First-principles data

ZnHfO3 in R-3c was studied in GGA-PBEsol, where its lowest zone-center optical phonon frequency (negative if imaginary) equals -58.07 cm⁻¹.
Within PET-OMat-S (machine-learned potential), a two-dimensional crystal of WS2 (+1% biaxial strain in its plane) is found to have a lowest zone-center optical phonon frequency (negative if imaginary) of 285.9 cm⁻¹.
Within PET-OMat-S (machine-learned potential), PdCuAuIn in Pmmm is found to have a lowest zone-center optical phonon frequency (negative if imaginary) of 67.49 cm⁻¹.
Within GGA-PBEsol, Y2CoMnO6 in R-3, rhombohedral is found to have a lowest zone-center optical phonon frequency (negative if imaginary) of 42.83 cm⁻¹.
Within GGA-PBEsol, V2MoNi in P4/mmm, tetragonal is found to have a lowest zone-center optical phonon frequency (negative if imaginary) of 90.51 cm⁻¹.
B4NP2As in P3m1 was studied in PET-MAD-S 1.6 (machine-learned potential), where its lowest zone-center optical phonon frequency (negative if imaginary) equals 137.0 cm⁻¹.
Within PET-OMat-S (machine-learned potential), Cr3RuAl4 in P4/mmm is found to have a lowest zone-center optical phonon frequency (negative if imaginary) of 110.1 cm⁻¹.
Within GGA-PBEsol, TaCu in P21/m, monoclinic (remark: doubtful: it relaxed to a cell whose proportions differ from the given one's by over 8%) is found to have a lowest zone-center optical phonon frequency (negative if imaginary) of 93.74 cm⁻¹.
Within r2SCAN+D3(BJ), chloranil (C6Cl4O2) (at 1.5 GPa) is found to have a lowest zone-center optical phonon frequency (negative if imaginary) of 21.95 cm⁻¹.
cubic double perovskite Ba2YNbO6 (+1.6% biaxial strain in the (001) plane) was studied in PET-OMAD-S (machine-learned potential), where its lowest zone-center optical phonon frequency (negative if imaginary) equals -89.98 cm⁻¹.
UReB3 in P63/mmc, hexagonal (+3.6% biaxial strain in the (0001) plane, other dimensions held) was studied in SevenNet-l3i5 (machine-learned potential), where its lowest zone-center optical phonon frequency (negative if imaginary) equals 87.40 cm⁻¹.
hcp Ru in P63/mmc (-1.6% biaxial strain in the (0001) plane) was studied in GFN1-xTB (tight binding), where its lowest zone-center optical phonon frequency (negative if imaginary) equals 159.6 cm⁻¹.
Within GGA-PBEsol, Mg3TiRh4 in P4/mmm, tetragonal is found to have a lowest zone-center optical phonon frequency (negative if imaginary) of 123.3 cm⁻¹.
TiNb3Co2Si4 in C2, monoclinic was studied in GGA-PBEsol, where its lowest zone-center optical phonon frequency (negative if imaginary) equals 128.0 cm⁻¹.
TiMo3Al8 in Pm, monoclinic was studied in PET-MAD-S 1.6 (machine-learned potential), where its lowest zone-center optical phonon frequency (negative if imaginary) equals 39.40 cm⁻¹.
Within rVV10, C6H10N22O4 in P-1, triclinic (at 3 GPa) is found to have a lowest zone-center optical phonon frequency (negative if imaginary) of 65.17 cm⁻¹.